With DFT-HSE06, we obtain for an N vacancy with 2 H atoms added near the interface between Al₂O₃ and GaN(0001) (at a depth of 1.5 Å in GaN, measured from interface 1 between its Ga face (0001) and Al₂O₃) (remark: one site in one model) a net magnetic moment (spin only) in charge state -3 of 0.00 Bohr magnetons.
With DFT (LDA), we obtain for perovskite SrHfO₃ with 1 Bi and 1 K for Sr per 8 formula units (configuration: lowest-energy found, stress: none, space group: Pm, axes: pseudocubic (a ≤ b ≤ c)) (remark: the same calculation in r2SCAN+rVV10 missed its lab check; the cell is polar, so this may be a frozen ferroelectric's response) a soft-mode frequency along the a axis of 44 cm-1, a soft-mode frequency (E ∥ b) of 53 cm-1, a soft-mode frequency along the c axis of 61 cm-1, a soft-mode fraction of the ionic dielectric constant along a of 0.32, a soft-mode dielectric strength normalised to the sum over all polar phonons (E ∥ b) of 0.26 and a soft-mode dielectric strength normalised to the sum over all polar phonons (E ∥ c) of 0.12.